Q: What does r2SCAN+D3(BJ) give for C12H6Se6 (space group C2/c) (pressurized to 2 GPa) (remark: without LO-TO splitting)?
A: The highest zone-center phonon frequency is 3238 cm⁻¹.

Task: estimate the PBEsol result for hafnium titanium phosphide (HfTi2P4) (space group Immm) (remark: without LO-TO splitting).
Answer: highest zone-center phonon frequency 408 cm⁻¹

Task: estimate the LDA result for ZrOs2Sn (space group Fm-3m) (remark: without LO-TO splitting).
Answer: highest zone-center phonon frequency 207 cm⁻¹

Task: estimate the PET-OMAD-S (machine-learned potential) result for ordered CdBeS0.5Se1.5 (space group P3m1) (remark: without LO-TO splitting).
Answer: highest zone-center phonon frequency 587 cm⁻¹